First-principles data

formula & space group & theory & remark & formation energy [eV per atom] \\
\hline
Sr3SiO5 & I4/mcm & r²SCAN & - & -3.2 \\
Mg5S3Te2 & I-4m2 & rVV10 & - & -1.3 \\
Ga2InAg3O6 & C2/m & r²SCAN & - & -1.4 \\
Zn5BeS4Te2 & Cm & PBEsol+D3(BJ) & doubtful: it includes the strain energy of another functional's geometry & -0.6 \\